Crystal & System & Theory & Remark & Result \\
\hline
antipolar ZrO2 (orthorhombic, Pbca, No. 61) with cation-site occupancies of 3.12% Al and 3.12% Gd and a compensating O-site vacancy fraction of 1.56% & fully relaxed, single Zr30AlGdO63 SQS & DFT-PBEsol & not checked against measurements & ΔE relative to the polar Pca2_1 phase -11.2 meV per formula unit \\
adsorbed Mo cluster of 2 atoms on alpha-cristobalite SiO2 (101) having 4.9 Si-CH3 terminations per nm² & - & r2SCAN+rVV10 & this method missed its lab check; reactions weren't searched for, so a lower one may exist & energy of the surface-bond-breaking configuration relative to the lowest-energy intact configuration -0.14 eV \\
clean wurtzite ZnO(10-10) & N atom (in C2H6N; bonded to 2 C, and to 2 Zn of the surface) of the adsorbed product of the step SiMe3(NMe2) → SiMe3* + NMe2*, 0.75 nm⁻² coverage & PBEsol ΔSCF on r2SCAN+rVV10 geometries & its lab check passed, but had no case like this; the product may have lower forms & N 1s core-electron binding energy (CEBE) from the adsorbate-free substrate's vacuum level on a scale anchored to one measured line 403.30 eV \\
4H-SiC & vacant carbon site, k configuration on the C sublattice, M(q = +2) = 0 μ_B, M(q = +1) = 1 μ_B & HISS & such values missed their lab check & E_rel (q = +2, from the q = +1 geometry) 0.70 eV; Huang–Rhys factor in charge state +2, starting from the geometry of charge state +1 15; effective phonon energy at charge +2, +2/+1 configuration coordinate 43 meV; E_rel (q = +1, from the q = +2 geometry) 0.57 eV; Huang–Rhys factor in charge state +1, starting from the geometry of charge state +2 13; effective phonon energy at charge +1, +2/+1 configuration coordinate 41 meV \\
H⁺ fragment ion production via e⁻ + SnH3Cl → SnH2Cl + H⁺ + 2e⁻ in the gas phase & - & r2SCAN-D4//ωB97X-D3(BJ) & not checked against measurements & 0 K thermochemical threshold energy 16.63 eV \\
neutral loss of CO on electron ionization of gaseous CuCl(CO) (products: CuCl⁺ + CO + 2 e⁻) & - & CCSD(T)//ωB97X-D3(BJ) & not checked against measurements & 0 K thermochemical threshold energy 12.03 eV \\
isolated system of one neutral sodium atom and one neutral thallium atom & lowest electronic state found, head-on collision, vs. center-of-mass energy & scalar-relativistic PBE0 & not checked against measurements & internuclear separation at closest approach for E = 300 eV 0.785 angstrom; internuclear separation at closest approach for E = 1000 eV 0.551 angstrom; internuclear separation at closest approach for E = 3000 eV 0.3786 angstrom \\
interstitial N2 in a-In2O3 & void-adjacent site, q = 0 geometry: N2 molecule, no metal bond on one N, d(N–In) = 2.58 Å for the other, EF = E_CBM, referenced to gas-phase N2 & HSE06 (relaxed in HSE06) & a learned potential made the glass; not checked against measurements; without dispersion; one site in one model; includes a lasting rearrangement of the glass & formation energy in charge state 0 1.60 eV \\
bare Ru(0001) & reaction Ru(chd)(CO)3 → Ru(chd)(CO)2* + CO* (Ru(chd)(CO)3 = tricarbonyl(1,3-cyclohexadiene)ruthenium) at a full inhibitor layer of bis(dimethylamino)dimethylsilane (bound by SiMe2(NMe2)2 → SiC6H17N2* + ½ H2; 1.9 per nm²), less one molecule per cell,, 1.57 nm² cell & optB88-vdW//r2SCAN+rVV10 & not checked against measurements & energy of the adsorbed products relative to the separated reactants -3.29 eV \\
clean Si(001)-(2×1) apart from the reaction site & reaction CH2* → CH* + H* (decomposition of an adsorbed fragment; the group's H moves to a surface Si atom that is bonded to its site) bridging neighbouring atoms of two dimers in one row (Si and Si), 2.36 nm² simulation cell & r2SCAN+rVV10 & a state with two lone dangling bonds may have a lower, spin-polarized form & H–Si distance for the bond formed in the reaction, in the product 1.49 angstrom \\
6-layer stack of BN in Ab Bc Ca Ab Bc Ca stacking & stacking written from the bottom layer up, anion sites capitalized & optB86b-vdW & not checked against measurements & VBM relative to the vacuum level above -5.284 eV; CBM energy referenced to the top-surface vacuum level -1.556 eV \\
gas-phase formation of Ta(SiCl3)Cl4 and HCl from TaCl5 and SiHCl3 by silylation & - & transition-state theory with Eckart tunneling on ωB97M-V//ωB97X-D3(BJ) & not checked against measurements & common logarithm of the limiting high-pressure reaction probability per collision at 100 °C -27.2; common logarithm of the limiting high-pressure reaction probability per collision at 200 °C -22.7; common logarithm of the limiting high-pressure reaction probability per collision at 300 °C -19.7; common logarithm of the limiting high-pressure reaction probability per collision at 400 °C -17.6 \\
diamond (C) & substitutional lithium atom, defect charge +1, 2S = 2, Li in a relaxed off-centre position, n_def = 1×10²⁰ cm⁻³, phonon-carrier scattering not included & HSE06 (partly with r2SCAN force constants) + T-matrix and Boltzmann transport & the same calculation in r2SCAN missed its lab check on dopants that give free carriers; leaves out scattering by the defect's spin or reorientation; from a small supercell, whose images affect the defect strongly; rough, as a distortion around the defect is nearly unstable & phonon thermal conductivity at 300 K with mean free paths limited to 20 nm by boundary scattering 62.3 W/(m·K); phonon thermal conductivity at 300 K with mean free paths limited to 100 nm by boundary scattering 162 W/(m·K); phonon thermal conductivity at 300 K with mean free paths limited to 1000 nm by boundary scattering 325 W/(m·K) \\
the reaction Ta(N(CH3)2)* → Ta* + N(CH3)2* on Al-terminated Al3Ta(110) & - & optB88-vdW//rev-vdW-DF2 & the same calculation in rev-vdW-DF2 missed its lab check; no saddle was found on the path & top of the proposed energy profile, referenced to the adsorbed reactant 0.54 eV \\
Ru(0001)/amorphous HfO2/Ru(0001) stack & O atom (bonded to 3 Hf at 2.02 to 2.15 Å; 1.6 Å from the defect's centre; 3.1 Å into the amorphous HfO2 from the electrode's outer plane) at an O vacancy (2.2 Å into the amorphous HfO2 from the electrode's outer plane) in a stack & r2SCAN ΔSCF & atoms' shifts narrowly missed their lab check; one small model of the interface; the stack has a lower, rebuilt form; includes a wider rearrangement of the stack & defect-induced shift in the O 1s binding energy of the same atom -0.31 eV \\
tetragonal (P42/nmc) Hf0.5Zr0.5O2 with Ca on 3.12% of the cation sites and compensating vacancies on 1.56% of the O sites & clamped to the polar phase's (111) plane at -3% biaxial strain, in its own lowest orientation, one quasi-random Zr16Hf15CaO63 cell & DFT-PBEsol & not checked against measurements; the tetragonal cell is distorted, and is tetragonal only on average & shortest cell edge in the pseudocubic setting 5.120 angstrom; pseudocubic lattice parameter bpc, with apc ≤ bpc ≤ cpc 5.129 angstrom; longest pseudocubic lattice constant 5.253 angstrom \\